We ran optB88-vdW//r2SCAN+rVV10 on bis(ethylcyclopentadienyl)ruthenium adsorbed on a full inhibitor layer of (dimethylamino)trimethylsilane (bound by SiMe3(NMe2) → SiC3H9* + C2H6N*; 1.2 per nm²) on O-precovered W(110) (θ = 0.5 ML, threefold hollows, 2×1 structure) (1.70 nm² surface unit cell) (remark: not checked against measurements) and found that its molecular adsorption energy (negative if bound) is -1.30 eV.
We ran transition-state theory on rev-vdW-DF2//r2SCAN+rVV10 on H2 adsorbed on a-SiO2:OH (4.1 per nm²) with O-Ru(cymene)(chd·H)* from the O-H* + Ru(cymene)(chd) step (10 Pa gas pressure, 1.45 nm² cell) (remark: not checked against measurements; one patch of a glass that a learned potential made; the precursor's own reaction is doubtful; the slab has a lower form) and found that its log10 of the equilibrium fractional coverage by the intact molecule, ignoring reactions (250 °C) is -6.4.
When the reaction Mo(cht)(CO)2* + H2 → MoH(CO)2(cht·H)* on Cu2O(100) with 5.6 bridging OH per nm² (a model of copper's native oxide), carrying the product of Mo(cht)(CO)3 → Mo(cht)(CO)2* + CO (1.43 nm² cell) is calculated with rev-vdW-DF2//r2SCAN+rVV10 (remark: not checked against measurements; the reference surface relaxed to a lower form), the activation barrier (from the adsorbed state) is 1.19 eV, the transition-state energy (relative to the separated reactants) is 1.10 eV and the reaction energy (from the separated reactants to the adsorbed products) is 0.57 eV.
We ran transition-state theory on optB88-vdW//r2SCAN+rVV10 on the reaction O-H* + InCp → O-In* + CpH (InCp = (cyclopentadienyl)indium) at a full inhibitor layer of (dimethylamino)trimethylsilane (bound by SiMe3(NMe2) + H* → SiC3H9* + C2H7N; 2.5 per nm²) on a-HfO2 (6.7 OH/nm²) (10 Pa gas pressure, 1.19 nm² cell) (remark: not checked against measurements; one patch of a glass that a learned potential made; with estimated vibrations) and found that its log10 of the net rate per site in s⁻¹, ignoring competing reactions (150 °C) is -2.9, its log10 of the net rate per site in s⁻¹, ignoring competing reactions (250 °C) is -2.3 and its log10 of the net rate per site in s⁻¹, ignoring competing reactions (350 °C) is -1.8.
We ran transition-state theory on r2SCAN+rVV10 on the reaction [C4H9S]* + Ta(NtBu)(NMe2)3 → NMe2* + [C4H9S]Ta(NtBu)(NMe2)2 (Ta(NtBu)(NMe2)3 = (tert-butylimido)tris(dimethylamido)tantalum) at a full inhibitor layer of butanethiol (bound by BuSH → C4H9S* + ½ H2; 5.7 per nm²), less one molecule per cell, on bare ruthenium(0001) (10 Pa gas pressure, 1.57 nm² cell) (remark: not checked against measurements; from a constrained structure, not a true saddle; the final products' energy is unknown; with estimated vibrations) and found that its log10 of the net rate per site in s⁻¹, ignoring competing reactions (150 °C) is -55.2, its log10 of the net rate per site in s⁻¹, ignoring competing reactions (250 °C) is -45.9 and its log10 of the net rate per site in s⁻¹, ignoring competing reactions (350 °C) is -39.6.
When the initial uptake of bis(acetylacetonato)dicarbonylruthenium with no inhibitor on TiN(111) having a complete layer of O at the next N positions with H on one O in three, as against amorphous SiO2 with 4.1 OH/nm² (precursor partial pressure 10 Pa) is calculated with transition-state theory on r2SCAN+rVV10 (no better than guessing on published processes) (remark: this method missed its lab check on sticking probabilities; first steps on ideal surfaces, not a film's selectivity; one patch of a glass that a learned potential made; the limits are for a further step that takes 1 s or no time; the slab has a lower form; this approach missed its lab check on selectivity; uptake on SiO2 is rough; uptake on oxidised TiN is rough), the lower limit of log10 of the uptake rate on oxidised TiN over that on SiO2 (150 °C) is -1.8 and the upper limit of log10 of the uptake rate on oxidised TiN over that on SiO2 (150 °C) is 3.2.
We ran transition-state theory on optB88-vdW//r2SCAN+rVV10 on the reaction HfCl4 → HfCl3* + Cl* at a full inhibitor layer of benzoic acid (bound by PhCOOH → C7H5O2* + ½ H2; 5.4 per nm²), less one molecule per cell, on bare copper(111) (10 Pa gas pressure, 1.48 nm² cell) (remark: not checked against measurements; from a constrained structure, not a true saddle; the inhibitors move aside, over an unknown barrier; the product can fall back, so it assumes a further step that takes 1 s; the top may be a constrained point on the way into the layer; with estimated vibrations) and found that its log10 of the net rate per site in s⁻¹, ignoring competing reactions (150 °C) is -13.2, its log10 of the net rate per site in s⁻¹, ignoring competing reactions (250 °C) is -13.0 and its log10 of the net rate per site in s⁻¹, ignoring competing reactions (350 °C) is -12.9.
When the reaction O-H* + Ru(EtCp)(dmpd) → O-Ru(EtCp)* + Hdmpd (Ru(EtCp)(dmpd) = (2,4-dimethylpentadienyl)(ethylcyclopentadienyl)ruthenium) on amorphous MoO3 with 4.1 OH per nm² (a model of molybdenum's native oxide) (1.46 nm² cell, gas at 10 Pa) is calculated with transition-state theory on optB88-vdW//r2SCAN+rVV10 (remark: r2SCAN+rVV10 missed its lab check on sticking probabilities; an electron probably moves on adsorption; an upper limit; from a constrained structure, not a true saddle; its electronic state is in doubt; one patch of a glass that a learned potential made; the adsorbed molecule is an ion; with estimated vibrations), the Arrhenius activation energy of the reaction from the adsorbed state (250 °C) is 0.87 eV and the log10 of the rate constant of the reaction from the adsorbed state in s⁻¹ (250 °C) is 3.5.
When triisobutylaluminium adsorbed on amorphous Si3N4 surface with 4.3 NH2 nm⁻² and 4.3 NH nm⁻² (2.33 nm² surface unit cell) is calculated with transition-state theory on ωB97M-V//r2SCAN+rVV10 (remark: not checked against measurements; one patch of a glass that a learned potential made; the slab has a lower form), the Arrhenius activation energy of molecular desorption (250 °C) is 1.98 eV, the log10 of the rate constant of molecular desorption in s⁻¹ (150 °C) is -3.7, the log10 of the rate constant of molecular desorption in s⁻¹ (250 °C) is 0.9, the log10 of the rate constant of molecular desorption in s⁻¹ (350 °C) is 3.9 and the log10 of the rate constant of molecular desorption in s⁻¹ (450 °C) is 6.1.
When tricarbonyl(cycloheptatriene)molybdenum adsorbed on a full inhibitor layer of bis(dimethylamino)dimethylsilane (bound by SiMe2(NMe2)2 → SiC4H12N* + C2H6N*; 1.1 per nm²) on pristine TiN(100) (1.78 nm² surface unit cell) is calculated with transition-state theory on r2SCAN+rVV10 (remark: not checked against measurements; with estimated vibrations), the log10 of the prefactor of molecular desorption in s⁻¹ (250 °C) is 20.2.
We ran transition-state theory on rev-vdW-DF2//r2SCAN+rVV10 (no better than guessing on published processes) on the initial uptake of tricarbonyl(2,3-dimethylbutadiene)ruthenium with no inhibitor on bare Ru(0001) versus hydroxylated rutile SnO2(110), with 4.7 terminal OH and 4.7 bridging OH per nm² (precursor partial pressure 10 Pa) (remark: this method missed its lab check on sticking probabilities; first steps on ideal surfaces, not a film's selectivity; this approach missed its lab check on selectivity; uptake on Ru(0001) may be too high) and found that its log10 of the uptake rate on Ru(0001) over that on SnO2 (150 °C) is 15.0, its log10 of the uptake rate on Ru(0001) over that on SnO2 (250 °C) is 12.9 and its log10 of the uptake rate on Ru(0001) over that on SnO2 (350 °C) is 11.5.
When the reaction RuH(chd)(CO)2* + H2 → RuH(chd)(CO)(H2)* + CO on Si(100)-(2×1), with one H on each dimer atom, carrying the product of Ru(chd)(CO)3 → Ru(chd)(CO)2* + CO (10 Pa gas pressure, 1.18 nm² cell) is calculated with transition-state theory on HSE06-D3(BJ)//r2SCAN+rVV10 (remark: not checked against measurements; an unconfirmed saddle; other bonds change too; the saddle may be that of another motion; with estimated vibrations), the log10 of the net rate per site in s⁻¹, ignoring competing reactions (150 °C) is -18.4, the log10 of the net rate per site in s⁻¹, ignoring competing reactions (250 °C) is -14.4, the log10 of the net rate per site in s⁻¹, ignoring competing reactions (350 °C) is -11.7 and the log10 of the net rate per site in s⁻¹, ignoring competing reactions (450 °C) is -9.8.
We ran transition-state theory on HSE06-D3(BJ)//r2SCAN+rVV10 on the reaction O-H* + Ru(EtCp)2 → O-Ru(EtCp)* + EtCpH (Ru(EtCp)2 = bis(ethylcyclopentadienyl)ruthenium) at a full inhibitor layer of aniline (bound by aniline + OH* → C6H6N* + H2O; 3.3 per nm²), less one molecule per cell, on La2O3(0001) (hexagonal, hydroxylated, 10.0 OH/nm²) (10 Pa gas pressure, 1.20 nm² cell) (remark: not checked against measurements; other bonds change too; the slab has a lower form; the surface has many forms, and lower ones may exist; with estimated vibrations) and found that its log10 of the reverse rate constant in s⁻¹ (250 °C) is 11.2.
We ran transition-state theory on optB88-vdW//r2SCAN+rVV10 on the reaction [C6H5N]H* + AlCl3 → [C6H5N]AlCl2* + HCl at a full inhibitor layer of aniline (bound by aniline → C6H6N* + ½ H2; 2.6 per nm²) on bare molybdenum(110) (10 Pa gas pressure, 1.54 nm² cell) (remark: not checked against measurements; from a constrained structure, not a true saddle; the products lie above the transition state; with estimated vibrations) and found that its Arrhenius activation energy of the reaction from the adsorbed state (250 °C) is 2.02 eV, its log10 of the rate constant of the reaction from the adsorbed state in s⁻¹ (250 °C) is -6.4 and its log10 of the reaction probability per collision (250 °C) is -7.7.
When the reaction Ge-H* + B2H6 → Ge-B2H5* + H2 on Ge(100)-2×1:H, with a single H on every dimer atom (1.28 nm² surface unit cell) is calculated with HSE06-D3(BJ)//r2SCAN+rVV10 (remark: not checked against measurements; other bonds change too), the reaction energy (from the separated reactants to the adsorbed products) is -0.19 eV, the reaction energy (from the separated reactants to the separated products) is -0.12 eV and the desorption energy of the gaseous product is 0.07 eV.
When tetrakis(dimethylamido)hafnium adsorbed on a full inhibitor layer of butylphosphonic acid (bound by BuPO3H2 → PC4H10O3* + H*; 2.8 per nm²), less one molecule per cell, on w-CoO(0001) with a bridging OH density of 5.7 × 10¹⁴ cm⁻² (Co native oxide model) (1.40 nm² surface unit cell) is calculated with transition-state theory on optB88-vdW//r2SCAN+rVV10 (remark: not checked against measurements; this method nearly closes the oxide's gap; with estimated vibrations), the Arrhenius activation energy of molecular desorption (250 °C) is 1.49 eV, the log10 of the rate constant of molecular desorption in s⁻¹ (150 °C) is 4.5, the log10 of the rate constant of molecular desorption in s⁻¹ (250 °C) is 8.0 and the log10 of the rate constant of molecular desorption in s⁻¹ (350 °C) is 10.2.
We ran rev-vdW-DF2//r2SCAN+rVV10 on the reaction Ge-H* + Ru(dmbd)(CO)3 → Ge-Ru(CO)3(dmbd·H)* (Ru(dmbd)(CO)3 = tricarbonyl(2,3-dimethylbutadiene)ruthenium) on H-terminated Si0.5Ge0.5(100)-(2×1) (one H per dimer atom) (1.22 nm² surface unit cell) (remark: not checked against measurements; one random arrangement of the alloy) and found that its reaction energy (from the separated reactants to the adsorbed products) is -0.37 eV.
We ran transition-state theory on ωB97M-V//r2SCAN+rVV10 on the reaction Ru(tmm)(CO)3 → Ru(tmm)(CO)2* + CO (Ru(tmm)(CO)3 = tricarbonyl(trimethylenemethane)ruthenium) on amorphous Al2O3 with no terminating surface groups (10 Pa gas pressure, 1.11 nm² cell) (remark: r2SCAN+rVV10 missed its lab check on sticking probabilities; one patch of a glass that a learned potential made; the adsorbed molecule has a nearly broken bond) and found that its Arrhenius activation energy of the reaction from the adsorbed state (250 °C) is 1.18 eV and its log10 of the rate constant of the reaction from the adsorbed state in s⁻¹ (250 °C) is 3.4.